According to r2SCAN+rVV10, Nb<sub>3</sub>SbTe<sub>3</sub> (P6<sub>3</sub>/m) has a crystallographic density D<sub>x</sub> of 7.25 g/cm3, a decomposition energy (negative if stable) of 8 meV atom⁻¹, a cohesive energy E<sub>c</sub> of 4.88 eV/atom and a N(E<sub>F</sub>) of 0.32 per eV per atom.
According to DFT (PBEsol), Y<sub>2</sub>TiN<sub>3</sub> (Immm) has a crystallographic density D<sub>x</sub> of 5.95 g/cm3, a decomposition energy (negative if stable) of 137 meV atom⁻¹ and a N(E<sub>F</sub>) of 0.25 per eV per atom.
According to r2SCAN+rVV10, Sc<sub>5</sub>Sb<sub>4</sub>Te (Immm) has a crystallographic density D<sub>x</sub> of 5.55 g/cm3, a decomposition energy (negative if stable) of 5 meV atom⁻¹, a cohesive energy E<sub>c</sub> of 4.67 eV/atom and a N(E<sub>F</sub>) of 0.26 per eV per atom.
According to r2SCAN+rVV10, Bi2MgS4 (Fd-3m) has a crystallographic density D<sub>x</sub> of 5.24 g/cm3, a decomposition energy (negative if stable) of 63 meV atom⁻¹ and a cohesive energy E<sub>c</sub> of 3.49 eV/atom.
According to r2SCAN meta-GGA, HgCd4O5 (R-3m) has a crystallographic density D<sub>x</sub> of 8.54 g/cm3, a decomposition energy (negative if stable) of 7 meV atom⁻¹ and a cohesive energy E<sub>c</sub> of 2.98 eV/atom.
According to r2SCAN meta-GGA, Y<sub>4</sub>Te<sub>2</sub>Se (R-3m) has a crystallographic density D<sub>x</sub> of 5.64 g/cm3, a decomposition energy (negative if stable) of 62 meV atom⁻¹, a cohesive energy E<sub>c</sub> of 4.79 eV/atom and a N(E<sub>F</sub>) of 0.67 per eV per atom.
At the r2SCAN+rVV10 level, Li2HfSe3 (C2/m) shows a crystallographic density D<sub>x</sub> of 5.89 g/cm3, a decomposition energy (negative if stable) of -44 meV atom⁻¹ and a cohesive energy E<sub>c</sub> of 4.53 eV/atom.
At the r2SCAN meta-GGA level, Hf<sub>3</sub>Ta<sub>3</sub>N (Fd-3m) shows a crystallographic density D<sub>x</sub> of 14.80 g/cm3, a decomposition energy (negative if stable) of 103 meV atom⁻¹, a cohesive energy E<sub>c</sub> of 7.32 eV/atom and a N(E<sub>F</sub>) of 0.89 per eV per atom.